{"compound": "Ta2VC3", "space_group": "I4/mmm, no. 139", "system": "neutral carbon vacancy (next to 5 Ta and 1 V), 30-atom simulation cell, with respect to the elemental phases", "method": "PET-OMAD-S (machine-learned potential)", "defect formation energy [eV]": 0.42}
{"compound": "Ag12In2GaSn", "space_group": "I4/mmm, no. 139", "method": "DFT (PBE)", "remark": "doubtful: it includes the strain energy of another functional's geometry", "energy of mixing from Ag6InSn and Ag6InGa in the P4/mmm structure [meV/atom]": 4.357}